Calculations on LaAgPbSb (lanthanum silver lead antimonide) (P4/nmm, No. 129) (+3% biaxial strain in the (110) plane) with PET-OMAD-S (machine-learned potential) yield a volume of 27.0 Å³/atom.
With PET-OMat-S (machine-learned potential), we obtain for α-Sr2VO4 (I4/mmm) (+1.5% biaxial strain in the (110) plane) an energy relative to the unstrained cell of 4.534 meV/atom and a mean in-plane stress, positive in tension of 3.358 GPa.